DFT results

We ran DFT (PBEsol) on the rhombohedral Ir2La3(11-20) surface (space group R-3) and found that its surface energy σ is 0.88 J/m2.
We ran the study of a defect (r2SCAN, against HSE06's band edges) on P_i in cubic Cu3Sb4Sm3 (space group I-43d) and found that its defect formation enthalpy at mid-gap EF under the growth conditions most favourable to the defect is 3.25 eV and its formation energy of the interstitial with the Fermi level at midgap, referenced to the pure element is 2.33 eV.
When alpha-potassium tetrabromozincate is calculated with r2SCAN+rVV10, the magnetization M is 0.00 μ_B/atom.
We ran r2SCAN, against HSE06's band edges on interstitial Ni in InAlP2 (space group P-4m2) and found that its donor ionisation energy (EC − ED) is 1.56 eV and its trap depth of the deepest defect level, relative to the nearest band edge is 0.71 eV.
When tetragonal Cu4P3Sr (space group P4/mmm) is calculated with r2SCAN+rVV10, the average volume per atom is 15.1 A^3/atom.
When Mg_i in cubic AlIn3P4 (space group P-43m) is calculated with a hydrogen-like model (on r2SCAN's band mass) (remark: a hydrogen-like estimate), the donor ionisation energy (EC − ED) is 0.02 eV and the trap depth of the deepest defect level, relative to the nearest band edge is 0.06 eV.
When cherepanovite (rhodium monoarsenide) is calculated with r2SCAN+rVV10, the volumetric mass density is 9.56 g/cc, the signed distance to the hull of all other phases (positive above) is 14 meV/atom, the crystal binding energy relative to isolated atoms is 4.98 eV per atom and the N(EF) is 0.42 per eV per atom. As measured, RhAs (Pnma) has a density of 9.72 g/cm³ (cherepanovite, natural mineral with minor Ru, Pt, Ni, calculated from X-ray cell).
When hexagonal AuBiO2 (space group P63/mmc) is calculated with hybrid DFT (HSE06), the calculated band-gap energy is 1.84 eV.
We ran r2SCAN+U+rVV10 on orthorhombic perovskite CaO3V and found that its bulk modulus B is 191 GPa.
When ScHf2N3 (space group P-3m1) is calculated with hybrid DFT (HSE06), the calculated band-gap energy is 0.00 eV.
We ran r2SCAN+rVV10 on triclinic Cd3Hg8Te12V (space group P1) and found that its largest site-resolved magnetic moment is 2.45 μ_B, its μ0M is 0.00 T and its energy of the lowest non-ferromagnetic order relative to the ferromagnetic state is -5 meV per magnetic atom.
We ran DFT (r2SCAN) on a dilute Cu solute in Ta5N6 (space group P63/mcm) and found that its Cu solution enthalpy is -0.10 eV, its ΔH_sol(Cu) at saturation is -0.10 eV and its ΔV per Cu atom is -0.8 Å³.
We ran DFT (r2SCAN) on orthorhombic GeNi2Zr (space group Pnma) (slab: large) and found that its adsorption energy E_ads of H at the r2SCAN level is -0.734 eV and its *CO adsorption energy ΔE from r2SCAN is -2.16 eV.
We ran DFT (r2SCAN) on Ru2Sn3 (space group I-42m) and found that its ΔEf is 0.03 eV per atom.
We ran r2SCAN, against HSE06's band edges on Mn_i in LiNbO3-type zinc metastannate (space group R3c) and found that its trap depth of the deepest defect level, relative to the nearest band edge is 1.36 eV.
When rhombohedral AsInSeZn (space group R3m) is calculated with r2SCAN+rVV10, the ΔEf is -0.55 eV per atom.